r²SCAN gives Ca3Sc2Si3O12 garnet an energy above the convex hull of 0.0 meV/atom, an E_coh per atom of 6.58 eV per atom and a theoretical density of 3.52 g/cm3.
r²SCAN+SOC predicts that conduction electrons in Ca3Rh8B6 (Fmmm) (remark: The undoped crystal's own electrons and holes change the coefficient by 10 μV/K or more up to 10²¹ per cm³ at 300 K, up to 10²¹ at 600 K and up to 10²¹ at 900 K, and the second set's often at heavier doping and lower temperature too. Those values, of which some even have their sign reversed, hang on the overlap, and on giving electrons and holes the same relaxation time. r2SCAN can close a real gap) has a peak thermoelectric power factor per relaxation time at 600 K of 0.014 ×10¹⁰ W/(m K² s) and a peak thermoelectric power factor per relaxation time at 900 K of 0.0063 ×10¹⁰ W/(m K² s).